First-principles data

- CdLi2S4Si (Pmn2_1, #31), (010)-oriented surface, terminated by Li2S2 over S, from the bulk band edges: HSE06 ionization potential 6.6 eV